Simulation summary

formula	symmetry	system	method	theoretical largest energy gap near the Fermi level [eV]	theoretical occupied-unoccupied gap [eV]
monoclinic W₃MoS₃Se₅	Pm	neutral sulfur self-interstitial, 24-atom cell	GW (G0W0@r²SCAN)	1.091	1.091